Calculated properties

1. amorphous Ga-Zn oxide (Ga:Zn = 1:5), defect-free, quenched sample 4: HSE06 ΔSCF on r²SCAN geometries (remark: such values missed their lab check; a learned potential made the glass) average O 1s − Ga 2p core-level binding energy difference minus that of crystalline β-Ga₂O₃ -0.21 eV, change in the average core-level separation Eb(O 1s) − Eb(Zn 2p) compared with the ZnO crystal -0.28 eV